Computed values

## sinoite (Si2N2O), O_N-B_Si complex, charge -1, spin 1/2, about C1 symmetry, nucleus: B with 1 O at 1.44 Å, 2 N at 1.54 Å and 1 Si at 2.27 Å, part of the defect and with the most spin
r²SCAN on HSE06 geometries results
remark: this charge is never the stable one
¹¹B nuclear quadrupole coupling eQV_zz/h: -0.27 MHz
Voronoi spin population of the atom: 0.495 electrons

## w-AlN, Sc_Al-B_Al complex, charge -1, spin 1/2, about C1 symmetry, nucleus: B with 4 N at 1.55 to 1.72 Å, part of the defect, 3.14 Å from the atom with the most spin
r²SCAN on HSE06 geometries results
¹¹B nuclear quadrupole coupling eQV_zz/h: -0.99 MHz
Voronoi spin population of the atom: 0.030 electrons

## c-BN, Cr_B, charge -1, spin 2, about Cs symmetry, nucleus: B with 4 N at 1.50 to 1.59 Å, 2.59 Å from the atom with the most spin
DD-PBE0 on HSE06 geometries results
remark: the sign means little, as η is near 1
¹¹B nuclear quadrupole coupling eQV_zz/h: -0.56 MHz

## diamond (C), Si_C-B_C complex, charge 0, spin 1/2, about C3v symmetry, nucleus: B with 3 C at 1.54 Å and 1 Si at 1.83 Å, part of the defect and with the most spin
HSE results
¹¹B nuclear quadrupole coupling eQV_zz/h: 1.78 MHz
nuclear quadrupole coupling asymmetry η: 0.00
Voronoi spin population of the atom: 0.311 electrons
site-projected net spin of s character (PAW sphere): 0.014 electrons
p-projected spin magnetization within the atom's PAW sphere: 0.223 electrons